{"compound": "La6Si2Bi", "space_group": "Immm, #71", "method": "r²SCAN", "magnetic moment [μB/atom]": 0.28}
{"compound": "HgBiO2Br", "space_group": "P21/m, #11", "method": "r2SCAN+rVV10", "electrons per atom (filled shells, Bi 6s)": 1.7, "band centre from the valence band top (filled shells, Bi 6s) [eV]": -8.21, "electrons per atom (filled shells, Bi 6p)": 1.5, "band centre from the valence band top (filled shells, Bi 6p) [eV]": -3.20, "electrons per atom (filled shells, Hg 5d)": 9.9, "band centre from the valence band top (filled shells, Hg 5d) [eV]": -5.31}
{"compound": "Rh5Ru", "space_group": "P4/mmm, #123", "method": "r²SCAN", "interband ε2 (3 eV)": 18, "interband ε2 (5 eV)": 3.9}
{"compound": "Ga2Pt2YLa", "space_group": "P-3m1, #164", "method": "r²SCAN", "states at the Fermi level per eV per atom of its element (La 5d)": 0.77, "states at the Fermi level per eV per atom of its element (La 4f)": 0.13, "states at the Fermi level per eV per atom of its element (Y 4d)": 0.68, "states at the Fermi level per eV per atom of its element (Pt 5d)": 0.25, "states at the Fermi level per eV per atom of its element (Ga 4s)": 0.024, "states at the Fermi level per eV per atom of its element (Ga 4p)": 0.82}
{"compound": "TiZrCSb", "space_group": "P-6m2, #187", "method": "r²SCAN", "wavelength (dip in reflectance) [nm]": 440, "reflectance (dip in reflectance) [%]": 40}
{"compound": "AgBaF6", "space_group": "P-1, #2", "method": "r²SCAN", "mean spins with what they induce (Ag) [μB]": 1}
{"compound": "MoOF3", "space_group": "Cm, #8", "method": "r2SCAN+U+rVV10 shifted to the HSE06 gap", "refractive index at long wavelengths": 2.13, "electronic permittivity": 4.55, "refractive index at 589 nm": 2.54, "birefringence at long wavelengths": 0.477, "birefringence at 589 nm": 1.324, "onset of direct absorption at 1 per μm [eV]": 1.99}
{"compound": "Ni4LaSr", "space_group": "F-43m, #216", "method": "r²SCAN", "plasma frequency [eV]": 3.07, "rms Fermi velocity [×10⁵ m/s]": 2.48, "resistivity times mean free path [×10⁻¹⁶ Ω m²]": 14.4}
{"compound": "GaRuNiV", "space_group": "F-43m, #216", "method": "r²SCAN", "volume [Å³/atom]": 12.8}
{"compound": "Ir8La4P7", "space_group": "P21/m, #11", "method": "r²SCAN", "plasma frequency [eV]": 1.83, "rms Fermi velocity [×10⁵ m/s]": 2.53, "resistivity times mean free path [×10⁻¹⁶ Ω m²]": 40.6, "lowest plasma frequency [eV]": 1.19, "highest plasma frequency [eV]": 2.57, "resistivity times mean free path along best axis [×10⁻¹⁶ Ω m²]": 22.0}
{"compound": "TcCdO4Br", "space_group": "C2/m, #12", "method": "r²SCAN", "nearest neighbours (Tc–O) [Å]": 1.71, "nearest neighbours (Cd–O) [Å]": 2.31, "nearest neighbours (Cd–Br) [Å]": 2.65}
{"compound": "Sn2InMg3", "space_group": "C2/c, #15", "method": "r²SCAN", "width of hyperbolic range [eV]": 0.00, "mean interband ε2 from 800 to 2500 nm": 66}
{"compound": "Ti5Ta4W2", "space_group": "P-1", "method": "r²SCAN", "states at the Fermi level per eV per atom of its element (Ti 3d)": 1.28, "states at the Fermi level per eV per atom of its element (Ta 5d)": 0.93, "states at the Fermi level per eV per atom of its element (W 5d)": 0.61}
{"compound": "AlPtNb", "space_group": "P63/mmc, #194", "method": "r²SCAN", "field gradient Vzz (Nb) [×10²¹ V/m²]": -9.07, "field gradient's asymmetry (Nb)": 0.00, "quadrupole coupling size (Nb) [MHz]": 70.2, "highest NQR line (Nb) [MHz]": 11.7, "field gradient Vzz (Al) [×10²¹ V/m²]": 1.94, "field gradient's asymmetry (Al)": 0.00}
{"compound": "Mg2(PO4)Cl", "space_group": "Pna21", "method": "r²SCAN", "elastic constant (C11) [GPa]": 143, "elastic constant (C12) [GPa]": 57.1, "elastic constant (C13) [GPa]": 45.7, "elastic constant (C22) [GPa]": 122, "elastic constant (C23) [GPa]": 54.1, "elastic constant (C33) [GPa]": 160}
{"compound": "Ga3Ir2RhMg3", "space_group": "P-62m, #189", "method": "r²SCAN", "interband ε2 (0.5 eV)": 35, "interband ε2 (0.75 eV)": 26, "interband ε2 (1 eV)": 29, "interband ε2 (1.25 eV)": 32, "interband ε2 (1.5 eV)": 23, "interband ε2 (2 eV)": 12}
{"compound": "Ca4InGeN2", "space_group": "Amm2", "method": "r²SCAN", "field gradient Vzz (In) [×10²¹ V/m²]": 7.93, "field gradient's asymmetry (In)": 0.18, "quadrupole coupling size (In) [MHz]": 148, "highest NQR line (In) [MHz]": 24.6, "field gradient Vzz (Ge) [×10²¹ V/m²]": 11.1, "field gradient's asymmetry (Ge)": 0.02}
{"compound": "ordered Sc3AsTe0.5Se1.5", "space_group": "C2/m, #12", "method": "HSE", "calculated band gap [eV]": 0.00}
{"compound": "CaAl4O7", "space_group": "Pmn21", "method": "r²SCAN", "remark": "elastically unstable", "elastic constant (C11) [GPa]": 120, "elastic constant (C12) [GPa]": 23.6, "elastic constant (C13) [GPa]": 5.2, "elastic constant (C22) [GPa]": 103, "elastic constant (C23) [GPa]": 1.4, "elastic constant (C33) [GPa]": 99.1}
{"compound": "Sn4Sb2AsSe", "space_group": "Fmm2", "method": "r2SCAN+rVV10", "mean Bader charge (Sn) [e]": 0.58, "mean Bader charge (Sb) [e]": -0.34, "mean Bader charge (As) [e]": -0.79, "mean Bader charge (Se) [e]": -0.87}
{"compound": "BiSnAg2", "space_group": "Pbcm, #57", "method": "r2SCAN+rVV10", "nearest neighbours (Ag–Ag) [Å]": 2.78, "nearest neighbours (Ag–Sn) [Å]": 2.85, "nearest neighbours (Ag–Bi) [Å]": 2.98}
{"compound": "TaV", "space_group": "P63/mmc", "method": "r²SCAN", "mean Bader charge (Ta) [e]": -0.05, "mean Bader charge (V) [e]": 0.05}
{"compound": "Sc8Si3AsTe4", "space_group": "R-3m, #166", "method": "r²SCAN", "nearest neighbours (Sc–Si) [Å]": 2.71, "nearest neighbours (Sc–As) [Å]": 2.74, "nearest neighbours (Sc–Te) [Å]": 2.97}
{"compound": "AgNaS5", "space_group": "P2/c, #13", "method": "r2SCAN+rVV10", "electron effective mass [m_e]": 0.64}